Calculated properties

When a (101)-oriented BaSm$_{2}$PtO$_{5}$ surface (#127) (outermost layer Sm, subsurface 2 O) is calculated with r²SCAN, the surface energy is 1.34 J m-2.

When a (021)-oriented CrB-type ZrAl surface (outermost layer Al, subsurface Zr) is calculated with r²SCAN, the surface energy is 1.94 J m-2.

When a (110)-oriented X2-Y$_{2}$SiO$_{5}$ surface (#15) (outermost layer SiO$_{2}$, subsurface O) is calculated with r²SCAN, the surface energy is 1.34 J m-2.

We ran r²SCAN on a (100)-oriented Sc$_{4}$CON$_{2}$ surface (#139) (outermost layer Sc$_{4}$CON$_{2}$, subsurface Sc$_{4}$CON$_{2}$) and found that its surface energy is 1.33 J m-2.

When a (001)-oriented CaCuP$_{2}$O$_{7}$ surface (#14) (outermost layer a half layer of O, subsurface P, O, O, a half layer of O and Cu) is calculated with r²SCAN, the surface energy is 0.92 J m-2.

When a (100)-oriented CaGa$_{4}$ surface (#12) (outermost layer Ga, subsurface CaGa$_{2}$) is calculated with r²SCAN, the surface energy is 0.60 J m-2.

When a (40$\bar{1}$)-oriented Zr$_{2}$TiTe$_{6}$ surface (#12) (outermost layer Te, subsurface Te, Zr, Te and Ti) is calculated with r²SCAN+rVV10, the surface energy is 0.39 J m-2.

When the (100) surface of CaPdSn2 (Cmcm) (ending in CaPdSn2 over CaPdSn2) is calculated with r²SCAN, the surface energy is 0.86 J m-2.